Calculated properties

PaBeGe [P63/mmc] by DFT-PBEsol → net magnetic moment μ 0.00 Bohr magnetons per atom